Simulation summary

With r²SCAN, we obtain for the neutral silicon vacancy (VSi) in orthorhombic MnSiO4 [Cmmm] (36-atom host supercell, chemical potentials taken from the elemental phases) (remark: doubtful: it includes the strain energy of another functional's geometry) an energy of formation of 14.09 eV.